{"formula": "Li2NpS3", "sg": "C2/m", "xc": "DFT-r2SCAN", "sizes of spin moments (with spin-orbit coupling, Np) [μB]": 2.75}
{"formula": "VCoIr6", "sg": "P4/mmm", "xc": "DFT-r2SCAN", "sizes of spin moments (with spin-orbit coupling, Co) [μB]": 2.10}
{"formula": "RbTl2UTe4", "sg": "P2/m", "xc": "r2SCAN+rVV10", "sizes of spin moments (with spin-orbit coupling, U) [μB]": 1.95}
{"formula": "NpOF4", "sg": "I4/m", "xc": "r2SCAN+rVV10", "sizes of spin moments (with spin-orbit coupling, Np) [μB]": 0.94}
{"formula": "InRhPuO6", "sg": "P-31c", "xc": "r2SCAN+U", "sizes of spin moments (with spin-orbit coupling, Rh) [μB]": 0.13, "sizes of spin moments (with spin-orbit coupling, Pu) [μB]": 2.22}
{"formula": "FrNiTiOF5", "sg": "Imma", "xc": "r2SCAN+U", "sizes of spin moments (with spin-orbit coupling, Ni) [μB]": 1.75}
{"formula": "Sc4Sb3", "sg": "I-43d", "xc": "DFT-r2SCAN", "sizes of spin moments (with spin-orbit coupling, Sc) [μB]": 0.48, "net spin moment (with spin-orbit coupling) [μB per formula unit]": 2.95}
{"formula": "Cu3(TeO3)2Cl2", "sg": "C2/m", "xc": "r2SCAN+U+rVV10", "sizes of spin moments (with spin-orbit coupling, Cu) [μB]": 0.69}
{"formula": "Hf4FeRh3", "sg": "P4/mmm", "xc": "DFT-r2SCAN", "sizes of spin moments (with spin-orbit coupling, Fe) [μB]": 1.75}
{"formula": "TaNbMnB4", "sg": "Imm2", "xc": "DFT-r2SCAN", "sizes of spin moments (with spin-orbit coupling, Mn) [μB]": 2.63, "net spin moment (with spin-orbit coupling) [μB per formula unit]": 2.55}
{"formula": "LaY2PuO8", "sg": "Cmmm", "xc": "DFT-r2SCAN", "sizes of spin moments (with spin-orbit coupling, Pu) [μB]": 1.08}
{"formula": "Rb2UBr4F2", "sg": "C2/m", "xc": "r2SCAN+U", "sizes of spin moments (with spin-orbit coupling, U) [μB]": 1.50, "net spin moment (with spin-orbit coupling) [μB per formula unit]": 1.90}
{"formula": "NiPdPt4", "sg": "P4/mmm", "xc": "DFT-r2SCAN", "sizes of spin moments (with spin-orbit coupling, Ni) [μB]": 1.04, "sizes of spin moments (with spin-orbit coupling, Pd) [μB]": 0.27, "net spin moment (with spin-orbit coupling) [μB per formula unit]": 2.34}
{"formula": "TlAg2MoCl8", "sg": "P-1", "xc": "r2SCAN+U+rVV10", "sizes of spin moments (with spin-orbit coupling, Mo) [μB]": 2.12}
{"formula": "NiIr3", "sg": "C2/m", "xc": "DFT-r2SCAN", "sizes of spin moments (with spin-orbit coupling, Ni) [μB]": 0.65, "sizes of spin moments (with spin-orbit coupling, Ir) [μB]": 0.12, "net spin moment (with spin-orbit coupling) [μB per formula unit]": 0.96}
{"formula": "T-type diytterbium trisulfide", "xc": "r2SCAN+rVV10", "sizes of spin moments (with spin-orbit coupling, Yb) [μB]": 0.67, "net spin moment (with spin-orbit coupling) [μB per formula unit]": 0.89}
{"formula": "EuCuBi", "sg": "P6_3/mmc", "xc": "r2SCAN+rVV10", "sizes of spin moments (with spin-orbit coupling, Eu) [μB]": 6.86, "net spin moment (with spin-orbit coupling) [μB per formula unit]": 7.01}
{"formula": "Tl3Sc2UTe6", "sg": "C2/m", "xc": "r2SCAN+rVV10", "sizes of spin moments (with spin-orbit coupling, U) [μB]": 2.55}
{"formula": "Hf2CoAs2", "sg": "P6_3/mmc", "xc": "DFT-r2SCAN", "sizes of spin moments (with spin-orbit coupling, Co) [μB]": 0.83, "net spin moment (with spin-orbit coupling) [μB per formula unit]": 0.83}
{"formula": "LiAc2MoO6", "sg": "P2_1/c", "xc": "r2SCAN+U", "sizes of spin moments (with spin-orbit coupling, Mo) [μB]": 0.52, "net spin moment (with spin-orbit coupling) [μB per formula unit]": 1.00}
{"formula": "KUWO6", "sg": "Imma", "xc": "r2SCAN+U", "sizes of spin moments (with spin-orbit coupling, U) [μB]": 0.83}
{"formula": "Li3AgPu2S6", "sg": "C2/m", "xc": "DFT-r2SCAN", "sizes of spin moments (with spin-orbit coupling, Pu) [μB]": 3.84, "net spin moment (with spin-orbit coupling) [μB per formula unit]": 7.72}
{"formula": "Y6PtO12", "sg": "R-3", "xc": "DFT-r2SCAN", "sizes of spin moments (with spin-orbit coupling, Pt) [μB]": 0.38, "net spin moment (with spin-orbit coupling) [μB per formula unit]": 1.30}
{"formula": "Ti8CrSb2", "sg": "Immm", "xc": "DFT-r2SCAN", "sizes of spin moments (with spin-orbit coupling, Cr) [μB]": 0.49}